α-cristobalite SiO₂(101) surface with 4.9 single silanol groups per nm², band of the Si-O stretch of O bonded to Si and Ta (mixed with the motion of the slab's own bonds; one mode per cell) at the reacting site before the step Ta-O-H* + HfCl4 → Ta-O-HfCl3* + HCl (earlier: TaCl5 binds at O-H and loses Cl as HCl, then H2O replaces the grafted group's Cl with OH, releasing HCl (four times)), computational cell 1.6 nm² in area by rev-vdW-DF2 (remark: not checked against measurements) → infrared intensity (per cell, field normal to the surface) 410 km/mol
a shorted capacitor of tetragonal (P4mm) PbZr0.5Ti0.5O3 (001) between Ni-ended NiAl(001) electrodes, 16 cation planes thick, ending in (Zr,Ti)O2 below and PbO above, ordered alloy, CsCl-type NiAl strained to fit the film, abrupt single-domain model by PBEsol on r²SCAN+rVV10 geometries (remark: not checked against measurements) → energy difference between the polarities (polarized up minus down) -0.60 J/m²
Ge dangling bond backed by Si_2Ge, with added F, in the interface region of SiO₂ on a strain-relaxed Si₀.₇₅Ge₀.₂₅(001) substrate, in the Si₀.₇₅Ge₀.₂₅, 0.9 Å away from interface 1 by DFT-r2SCAN (remark: one site in one model; shallow levels aren't counted; a lower structure may be missing) → stable charge across the gap of Si0.75Ge0.25 0.00 e
the reaction Rh(hfac)(CO)2* → Rh(CO)2* + hfac* on Rh(211) precovered with 5.6 CO per nm², 1.78 nm² cell, hfac: hexafluoroacetylacetonate by harmonic transition-state theory on r²SCAN+rVV10//rev-vdW-DF2 (remark: the same calculation in rev-vdW-DF2 missed its lab check on clean surfaces' barriers; the barrier may be too high, as the path starts above the reactants' lowest state; DFT didn't follow the whole path; the slab's lower magnetic state isn't used; may be too fast, as any rise to the separated fragments isn't counted) → log10 of the forward rate constant in s⁻¹ (200 °C) -0.6, log10 of the forward rate constant in s⁻¹ (300 °C) 1.9, log10 of the forward rate constant in s⁻¹ (400 °C) 3.6, log10 of the reaction probability per collision from the gas (300 °C, if the layer doesn't block it) 0.0
disilicon dinitride oxide in #36, Ni substituting for Si, charge -2, spin 1, about C1 symmetry, nucleus: Ni with 1 O at 1.88 Å and 3 N at 1.93 to 1.96 Å, part of the defect and with the most spin by r²SCAN on HSE06 geometries (remark: not checked against measurements; the sign means little, as η is near 1) → quadrupole coupling eQVzz/h of ⁶¹Ni 26.4 MHz
a-Al₂O₃/a-InGaZn₄O₇ stack, added N atom (bonded to 1 Ga at 1.94 Å, 2 Zn at 2.04 to 2.08 Å and 2 In at 2.13 to 2.42 Å; 6.3 Å into the amorphous InGaZn4O7 from the interface) at N on O's site with added H (charge 0; 6.8 Å into the amorphous InGaZn4O7 from the interface) in a stack by HSE06 ΔSCF (remark: atoms' shifts narrowly missed their lab check; one small model of the interface; includes a wider rearrangement of the stack) → core-level N 1s binding energy (from the valence band maximum of amorphous InGaZn4O7, calibrated to one measured line) 394.61 eV
bare rutile TiO₂(110), ordered monolayer of the thiol C7H8S (R-SH → RS* + H*, R = benzyl, H* on a surface anion) by r²SCAN+rVV10 on rev-vdW-DF2 geometries (remark: not checked against measurements; sensitive to the slab's thickness; a small difference, which magnifies errors; at one density or more, protons moved, so the layer isn't quite the equation's product) → reaction energy per added molecule (on going from 2.61 to 3.49 per nm², negative if favourable) -1.7 eV
ordered AlSb₀.₅As₀.₅ in #115, Ag interstitial, ordered phase of the alloy by r²SCAN+rVV10 with HSE06 band edges + a hydrogenic model with r²SCAN's band mass (remark: a lower state may be missing; spin-orbit coupling matters here, and is left out; less sure for a partly filled d or f shell) → transition level above valence band (+1/0) 1.31 eV, transition level below conduction band (+1/0) 0.02 eV
dimerized Si(100) (2×1) fully covered by OH/H pairs, one per dimer, with the OH groups in line along one side of the row, C atom (in a molecule with no bond to the surface; bonded to H, 2 C and Hf; one of 5 alike) of intact adsorbed HfCp(NMe2)3, surface coverage 0.85 nm⁻² by r²SCAN on r²SCAN+rVV10 geometries (remark: the surface is metastable, as it has a lower form) → Bader charge of C (ground state) -0.02 e, Bader charge of C (with the core hole, counting its charge) -1.27 e, adsorbate's gain of Bader electrons with the core hole (which overstates the charge transfer) 0.07, range of the initial-state C 1s shifts over the like atoms (highest less lowest) 0.18 eV
a-InGaZnO (In:Ga:Zn = 5:1:3), O atom (bonded to 2 In, 1 Ga and 1 Zn; 2.97 Å from the defect) at an O vacancy with one H 3.0 Å away (charge -1; as H on metal; the missing O was bonded to 1 Ga and 2 Zn; the metals nearest to the vacant site are Ga at 1.6 Å, Zn at 1.7 Å, Zn at 2.0 Å, Zn at 3.0 Å and Zn at 3.2 Å) by HSE06 on r²SCAN geometries (remark: such values missed their lab check; a learned potential made the glass; it may ionize in a larger cell; metals trap two of the electrons, and in HSE06 such forms are almost never as stable as charge +1) → quadrupole coupling C_Q of ¹⁷O 2.28 MHz
amorphous In-Ga-O with In:Ga = 1:1, O atom (bonded to 3 In; 3.82 Å from the defect) at an O vacancy (charge +2; the missing O was bonded to 3 In and 1 Ga; nearest metals In at 2.4 Å, In at 2.4 Å, Ga at 2.5 Å, In at 2.6 Å and Ga at 3.1 Å) by HSE06 on r²SCAN geometries (remark: such values missed their lab check; a learned potential made the glass; includes a lasting rearrangement of the glass) → quadrupole coupling C_Q of ¹⁷O 3.45 MHz
amorphous In₂O₃, O atom (bonded to 3 In at 2.04 to 2.17 Å) (the higher in coupling of 2 such), melt-quench model no. 7, without defects by DFT-r2SCAN (remark: such values missed their lab check; a learned potential made the glass) → quadrupole coupling C_Q of ¹⁷O 5.55 MHz, field-gradient asymmetry η 0.40
AlH(CH₃)Cl adsorbate on Ni₂Al₃(101̄1), Al-terminated by detailed balance with unit sticking on optB88-vdW//rev-vdW-DF2 (remark: the same calculation in rev-vdW-DF2 missed its lab check on binding energies) → log10 of the desorption rate constant in s⁻¹ (200 °C) -6.7, log10 of the desorption rate constant in s⁻¹ (300 °C) -2.5, log10 of the desorption rate constant in s⁻¹ (400 °C) 0.4
monoclinic zirconium(IV) oxide in #14, Pt substituting for Zr, charge -3, spin 1/2, about C1 symmetry, nucleus: O with 4 Zr at 2.10 to 2.30 Å, 4.63 Å from the atom with the most spin by DFT-HSE06 (remark: this charge is never the stable one) → principal ¹⁷O hyperfine value (smallest in size) -3.24 MHz, principal ¹⁷O hyperfine value (middle in size) -3.26 MHz, principal ¹⁷O hyperfine value (largest in size) -6.57 MHz, core-polarization part of the isotropic ¹⁷O hyperfine coupling 0.76 MHz
the reaction Co(acac)3* → Co(CH3C(O)CHC(CH2)O)(acac)2* + H* on Si-terminated CoSi2(111) precovered with 2.0 N(CH3)2 per nm², 1.49 nm² cell, acac: acetylacetonate by RPBE//rev-vdW-DF2 (remark: it binds differently on the clean surface) → energy of the transition state less that on the clean surface, both relative to the gas 0.89 eV
bare Ir(111), band of the bend of CH bonded to two C and Pt (mixed with the bend of CH bonded to two C and Ir; the 4th highest in wavenumber of 4 such; one mode per cell) at the reacting site after the step Pt(MeCp)Me3 → Pt(MeCp)Me2* + Me*, 1.0 nm² cell by r²SCAN+rVV10 (remark: not checked against measurements; other bonds also changed, which the equation doesn't show; the product may have lower forms) → infrared intensity (per cell, field normal to the surface) 2.0 km/mol